{"compound": "GaPSe2S2", "space_group": "P2_1/c, no. 14", "method": "r2SCAN+rVV10", "shear modulus μ [GPa]": 9, "E [GPa]": 22}
{"compound": "Cu2MoBr6", "space_group": "C2/m, no. 12", "method": "r2SCAN+rVV10", "shear modulus μ [GPa]": 12, "E [GPa]": 30}
{"compound": "Cu2ZnSnSe4 (CZTSe)", "space_group": "I-42m, no. 121", "method": "r2SCAN", "shear modulus μ [GPa]": 27, "E [GPa]": 70}
{"compound": "Ti4Sb3", "space_group": "I-43d, no. 220", "method": "r2SCAN", "shear modulus μ [GPa]": 63, "E [GPa]": 158}
{"compound": "TaAu5", "space_group": "P4/mmm, no. 123", "method": "r2SCAN", "shear modulus μ [GPa]": 31, "E [GPa]": 88}
{"compound": "Hf5TaN6", "space_group": "C2/m, no. 12", "method": "r2SCAN", "shear modulus μ [GPa]": 152, "E [GPa]": 388}
{"compound": "Cu7TiV8O32", "space_group": "P1", "method": "r2SCAN+U+rVV10", "shear modulus μ [GPa]": 43, "E [GPa]": 113}
{"compound": "Ho4Tl5", "space_group": "P6_3/mcm, no. 193", "method": "r2SCAN", "shear modulus μ [GPa]": 25, "E [GPa]": 66}
{"compound": "V3W5", "space_group": "P4/mmm", "method": "r2SCAN", "shear modulus μ [GPa]": 99, "E [GPa]": 266}
{"compound": "Ti5Ni2Zn4", "space_group": "I4/mmm", "method": "r2SCAN", "shear modulus μ [GPa]": 53, "E [GPa]": 140}
{"compound": "Cu8Pt(BC4N4)7(CN)4", "space_group": "P-42m, no. 111", "method": "r2SCAN", "shear modulus μ [GPa]": 6, "E [GPa]": 19}
{"compound": "La3Pd4Ga4", "space_group": "Immm", "method": "r2SCAN", "shear modulus μ [GPa]": 21, "E [GPa]": 59}
{"compound": "Y5AsTe4", "space_group": "R-3m, no. 166", "method": "r2SCAN+rVV10", "shear modulus μ [GPa]": 34, "E [GPa]": 87}
{"compound": "antiperovskite Ca3GeN", "method": "r2SCAN", "shear modulus μ [GPa]": 43, "E [GPa]": 104}
{"compound": "Mg4Al3Ru(HPO4)4(PO4)4·8H2O", "space_group": "P1, no. 1", "method": "r2SCAN", "shear modulus μ [GPa]": 31, "E [GPa]": 76}
{"compound": "ThCu4Al8", "space_group": "I4/mmm, no. 139", "method": "r2SCAN", "shear modulus μ [GPa]": 61, "E [GPa]": 156}
{"compound": "Ba2VSi2O8", "space_group": "P4bm, no. 100", "method": "r2SCAN", "shear modulus μ [GPa]": 44, "E [GPa]": 114}
{"compound": "Co8GaO4(PO4)3F4", "space_group": "P1", "method": "r2SCAN+U", "shear modulus μ [GPa]": 49, "E [GPa]": 129}
{"compound": "ThTa2O7", "space_group": "C2/m, no. 12", "method": "r2SCAN", "shear modulus μ [GPa]": 59, "E [GPa]": 161}
{"compound": "Sc6MoO12", "space_group": "R-3, no. 148", "method": "r2SCAN", "shear modulus μ [GPa]": 80, "E [GPa]": 209}
{"compound": "MgTeO4", "space_group": "P21/c", "method": "r2SCAN", "shear modulus μ [GPa]": 96, "E [GPa]": 238}
{"compound": "GdGaAl", "space_group": "P-6m2", "method": "r2SCAN", "shear modulus μ [GPa]": 54, "E [GPa]": 129}
{"compound": "Zn5Al7", "space_group": "Pmm2, no. 25", "method": "r2SCAN", "shear modulus μ [GPa]": 32, "E [GPa]": 87}
{"compound": "IrGa2", "space_group": "Fm-3m, no. 225", "method": "r2SCAN", "shear modulus μ [GPa]": 29, "E [GPa]": 82}